First-principles data

When interstitial N next to interstitial N in wurtzite GaN (P63mc) (charge +1, spin 1/2, about C1 symmetry, nucleus: Ga with 4 N at 1.91 to 1.95 Å, 2.73 Å from the atom with the most spin) is calculated with DD-PBE0 on HSE06 geometries, the CQ(⁶⁹Ga) is 14.3 MHz and the net spin within the atom's Voronoi cell is 0.014 electrons.